First-principles data

AMSET, without screening, in r2SCAN with spin-orbit coupling run on Cu3TaTe4 [P-43m], temperature: 600, carriers: electrons, doping: 19 finished: S (AMSET, n_e = 10¹⁹ cm⁻³, T = 600 K) = -513 uV/K